{"formula": "B2 MgAu (1 1 1) surface", "xc": "DFT (r2SCAN)", "surface formation energy [J/m^2]": 1.1}
{"formula": "rhombohedral iron trifluoride", "lab value": "formation enthalpy -1042.3 kJ/mol (298 K)", "xc": "DFT (r2SCAN)", "formation energy [eV per atom]": -2.6}
{"formula": "Bi2In2Te5", "sg": "P-3m1", "xc": "HSEsol", "calculated band-gap energy [eV]": 0.0}
{"formula": "Al4HfO8", "sg": "C2/m", "xc": "DFT (r2SCAN)", "formation energy [eV per atom]": -3.4}
{"formula": "La2MgTiO6", "sg": "P21/c", "case": "(010) surface", "xc": "DFT (r2SCAN)", "ionization energy [eV]": 6.0}
{"formula": "Sc₃OsC₄ (1 0 0) surface", "sg": "Immm", "xc": "DFT (r2SCAN)", "work function φ [eV]": 3.6}
{"formula": "V₂Ni₉Cu", "sg": "P4/mmm", "xc": "DFT (r2SCAN)", "max. atomic moment [μB]": 0.31, "magnetization [T]": 0.04, "abs((N_↑ − N_↓)/(N_↑ + N_↓)) at EF [%]": 53, "energy by which FM order is favored over the best competing order [meV per magnetic atom]": 6}
{"formula": "Ba₂Te₃", "sg": "P1̄", "xc": "diffusion Monte Carlo on cohesion (with LDA's fixed nodes)", "E_coh (DMC) [eV per atom]": 3.83}
{"formula": "ZrPd15In4", "sg": "P4/mmm", "xc": "DFT (r2SCAN)", "ρ_calc [g/cc]": 11.13, "energy relative to the most stable decomposition products [meV atom⁻¹]": 19, "cohesion energy [eV per atom]": 4.40, "electronic DOS g(EF) [per eV per atom]": 0.59}
{"formula": "AcBi₃S₆", "sg": "P2₁/m", "xc": "r2SCAN+rVV10", "ρ_calc [g/cc]": 6.84, "energy relative to the most stable decomposition products [meV atom⁻¹]": 18, "cohesion energy [eV per atom]": 3.96}
{"formula": "MgS2O7", "sg": "P-1", "xc": "hybrid DFT (HSE06)", "calculated min. direct gap [eV]": 7.87}
{"formula": "Sc₄In₂O₉", "sg": "P3̄c1", "xc": "DFT (r2SCAN)", "ρ_calc [g/cc]": 5.08, "energy relative to the most stable decomposition products [meV atom⁻¹]": 45, "cohesion energy [eV per atom]": 6.24}